With r2SCAN+rVV10, we obtain for MgO a net magnetization of 0.0 Bohr magnetons per atom.

With r²SCAN, we obtain for La2LuTh4N7 [No. 1] a width of the transparency window above the lowest plasmon of 0.34 eV, an energy width of the hyperbolic regime of 0.00 eV, a chroma C* of 36, a lightness index L* of 37, an a* of 33 and a b* value of -15.

With r²SCAN, we obtain for ZnSc6S4 [No. 63] an elastic shear modulus of 53 GPa and a Young's modulus (Y) of 134 GPa.

Calculations on wurtzite CdTe (temperature: 900, bands: hse06, carriers: electrons, doping: 19) with strained cells' levels (r2SCAN, without spin-orbit coupling) yield an electron deformation potential of 5.3 eV.

With r²SCAN, we obtain for NbSi2N4 [R3m] a V/N of 11 Å³/atom.

With r2SCANh, we obtain for thoreaulite (SnTa2O6) a ΔEf of -2.7 eV/atom.

Calculations on a (013) slab of K2NaTeSe2Cl [No. 38] with r2SCAN+rVV10 (remark: may be polar) yield an E_surf of 0.3 J/m^2.

With r²SCAN, we obtain for YIrO5 [No. 15] a V/N of 14 Å³/atom.